We ran HSE06 ΔSCF on r²SCAN geometries on a defect pair of an oxygen dopant on a phosphorus site and an oxygen dopant on a phosphorus site in indium phosphide (InP) (charge 0, atom: P with 4 In at 2.54 to 2.74 Å, 4.3 Å from the defect) (remark: such values missed their lab check, which had only other elements; one k-point can split like atoms by about 0.3 eV) and found that its change in phosphorus 2p binding energy from its perfect-crystal value is -0.34 eV.
We ran HISS + transition-state theory with a kT/h prefactor on a regular Si-O bond near the interface of HfO2/nitrided SiO2 on Si(001) (1.4 Å into the amorphous SiO2 from interface 2, the first interface of SiO2 with HfO2, total charge 0, reaction: Si-O + H2O → Si-OH + H-O) (remark: one path at one site in one model; the reactants have a lower arrangement; not checked against measurements) and found that its log10 of the forward rate constant (s⁻¹) from the ZPE-corrected barrier at 125 °C is -0.4 and its log10 of the forward rate constant (s⁻¹) from the ZPE-corrected barrier at 400 °C is 5.3.
When an O atom (bonded to 2 In and 1 Ga; 3.55 Å from the defect) at interstitial H (charge +1; as a hydroxyl; nearest metals Ga at 2.4 Å, In at 2.6 Å, Ga at 2.7 Å, Ga at 2.9 Å and Ga at 3.0 Å) in amorphous In-Ga oxide (In:Ga = 1:5) is calculated with HSE06 on r²SCAN geometries (remark: such values missed their lab check; a learned potential made the glass), the ¹⁷O quadrupolar coupling constant C_Q is 4.60 MHz.
We ran PBEsol on HSE06 geometries on a defect pair of a boron dopant on an aluminum site and a native nitrogen interstitial in aluminum nitride (AlN) (charge +1, spin 1, about Cs symmetry, nucleus: N with 1 N at 1.27 Å, 1 B at 1.62 Å and 1 Al at 2.02 Å, part of the defect and with the most spin) (remark: the ground state is unsure) and found that its isotropic hyperfine parameter A_iso of ¹⁴N is 9.56 MHz, its nitrogen-14 anisotropic hyperfine parameter (A∥ − a)/2 is 12.4 MHz and its spin density integrated over the atom's Voronoi cell is 0.770 electrons.
We ran HSE06 ΔSCF on r²SCAN geometries on a defect pair of an aluminum dopant on an yttrium site and a native oxygen interstitial in cubic yttrium oxide (charge 0, on the Y site with 6 O at 2.25 to 2.33 Å, atom: Y with 7 O at 2.23 to 2.46 Å, 2.5 Å from the defect) (remark: such values missed their lab check, which had only other elements) and found that its yttrium 3d core-electron binding energy minus its value at the same site in the defect-free lattice is -0.06 eV and its Y 3d core-level binding energy shift relative to the average over Y sites in the perfect crystal is -0.08 eV.
We ran HSE06 on r²SCAN geometries on an O atom (bonded to 2 In and 2 Ga; 2.64 Å from the defect) at an O vacancy (charge +2; the missing O was bonded to 2 In and 2 Ga; nearest metals In at 2.1 Å, Ga at 2.2 Å, In at 2.2 Å, Ga at 2.5 Å and Ga at 3.7 Å) in indium gallium oxide (amorphous, 2 In per 1 Ga) (remark: such values missed their lab check; a learned potential made the glass; the sign means little, as η is near 1) and found that its ¹⁷O quadrupolar coupling constant C_Q is 2.68 MHz.
We ran LAK on r²SCAN geometries on an In atom (with a share of the trapped electrons; neighbours O at 2.16, 2.18, 2.25, 2.44 and 2.52 Å; nearest metal In at 3.24 Å; 2.05 Å from the defect) at an O vacancy (charge 0; the missing O was bonded to 4 In; nearest metals In at 1.8 Å, In at 2.0 Å, In at 2.4 Å, In at 2.6 Å and In at 3.3 Å) in amorphous In-Ga oxide (In:Ga = 3:1) (remark: such values missed their lab check, which had only other elements; a learned potential made the glass; it may ionize in a larger cell) and found that its nuclear quadrupole interaction constant C_Q(¹¹⁵In) is 283 MHz and its EFG tensor asymmetry is 0.15.
We ran r²SCAN+rVV10 on single Sr atom on freestanding 1H-phase MoTe2 monolayer with two Te vacancies on opposite faces at nearest sites (remark: not checked against measurements; leaving the opening costs more) and found that its barrier to cross the sheet from its landing position is 1.27 eV and its through-sheet diffusion barrier from the deepest site is 1.86 eV.
We ran r²SCAN with a full core hole on an O atom (neighbours Ga at 1.88 Å (which has 5 O), Ga at 2.08 Å (5 O), In at 2.17 Å (5 O), In at 2.34 Å (5 O); 1.56 Å from the defect) at an O vacancy (charge +2; the missing O was bonded to 2 In and 1 Ga; nearest metals Ga at 2.0 Å, In at 2.1 Å, In at 2.5 Å, In at 3.0 Å and In at 3.2 Å) in amorphous In-Ga oxide (In:Ga = 1:2) (remark: such values missed their lab check; a learned potential made the glass) and found that its O K-edge XAS onset shift vs. the same atom in the defect-free structure is 0.28 eV and its O K-edge XAS centroid shift vs. the same atom in the defect-free structure is -0.02 eV.
We ran PBEsol at r²SCAN's lattice on a defect pair of a calcium dopant on a lanthanum site and hydrogen at an interstitial site in rhombohedral lanthanum aluminate [R-3c] (charge 0, C1 symmetry, local vibrational mode: the 3rd highest of 3, a bend or wag of H across its bond to O) and found that its harmonic wavenumber is 1009 cm⁻¹.
We ran RPBE//r²SCAN+rVV10 on the reaction Hf(PMe3)* + 4 F* → Hf vacancy + HfF4(PMe3)(g) at a top Hf atom (originally bonded to 6 F) on amorphous HfOF2 model (surface unit cell of 1.39 nm²) (remark: not checked against measurements; one site of one small amorphous model) and found that its E_des(etch product) is 0.58 eV.
When an ordered monolayer of the carboxylic acid C5H10O2 (R-COOH → RCOO* + ½ H2, R = butyl) on bare Rh(111) (5.36 molecules per nm², 1 per cell) is calculated with rev-vdW-DF2 (remark: this kind of calculation missed its lab check), the coating thickness t (highest atom of the surface before coating to highest atom of the monolayer, H ignored) is 7.5 angstrom.